carbon [Fd-3m, no. 227], substitutional Pd impurity, defect charge of +2 / DFT (r2SCAN) (remark: such values missed their lab check; one k-point can split like atoms by about 0.3 eV) / C 1s binding-energy shift from the defect-free crystal in the initial-state approximation (average of 2 atoms 1.8 Å from the defect center) 2.12 eV / C 1s binding-energy shift from the defect-free crystal in the initial-state approximation (average of 2 atoms 1.9 Å from the defect center) 2.13 eV / C 1s binding-energy shift from the defect-free crystal in the initial-state approximation (average of 11 atoms 2.6 Å from the defect center) 1.77 eV